At the rev-vdW-DF2//r²SCAN+rVV10 level, the reaction O-Co(iPr-amd)* + HCOOH → O-Co(O2CH)* + HiPr-amd (co-reactant's ligand exchange; following O-H* + Co(iPr-amd)2 → O-Co(iPr-amd)* + HiPr-amd; the grafted Co is bonded to one O and one OH of the surface; iPr-amd = N,N'-diisopropylacetamidinato) on SiO2(101) surface (α-cristobalite) bearing 4.9 OH/nm² as single silanols (1.63 nm² surface cell) (remark: r2SCAN+rVV10 missed its lab check on barriers; a lower path may exist; the reference surface isn't in its lowest form; the reference surface relaxed to a lower form) shows an activation barrier relative to the adsorbed state of 0.18 eV, a transition-state energy relative to the separated reactants of -0.50 eV, a reverse barrier height with respect to the products in their adsorbed state of 0.81 eV and an overall energy barrier including desorption (largest rise from any state to a later one) of 1.64 eV.

At the RPBE//r²SCAN+rVV10 level, the reaction GeCl4(g) → GeCl3* + Cl* (dissociative adsorption) at the two atoms of one dimer (bare Ge and bare Ge) on Cl-terminated Ge(001)-(2×1) except at the reaction site (2.56 nm² surface cell) (remark: r2SCAN+rVV10 missed its lab check on barriers) shows an activation barrier relative to the adsorbed state of 0.62 eV, a transition-state energy relative to the separated reactants of 0.90 eV, an E_a,rev of 1.20 eV and a ΔE‡_overall, largest rise from any state to a subsequent one of 0.90 eV.

At the rev-vdW-DF2//r²SCAN+rVV10 level, the etch step (*Si)2(*SiCl)SiCl + H2O(g) → (*Si)2SiCl(OH) + *SiHCl (H2O breaking the Si-Si dimer bond) on Cl-terminated Si(100)-(2×1) (one Cl per dimer atom) (1.18 nm² surface cell) (remark: r2SCAN+rVV10 missed its lab check on barriers) shows an activation barrier relative to the adsorbed reactants of 1.49 eV and an effective activation energy E_a,eff (greatest rise from any state to any later state) of 1.49 eV.

At the HSE06-D3(BJ)//r²SCAN+rVV10 level, the etch step (*N)SnF3 + HCl(g) → *NH + SnClF3(g) (HCl breaking the last Sn-N back bond; once the site has reacted with 2 HF; Sn in place of the reacting Si atom; the site also has a dative bond to *NH; the site also has a dative bond to *NH2) on (0001) surface of β-Si3N4 terminated by NH2 (6.0 nm⁻²) and NH (6.0 nm⁻²) (1.50 nm² surface cell) (remark: r2SCAN+rVV10 missed its lab check on barriers; a higher saddle may lie on the way; a proton is already shared or passed in the adsorbed state; the saddle covers only a later part of the step) shows an activation barrier relative to the adsorbed reactants of 1.39 eV.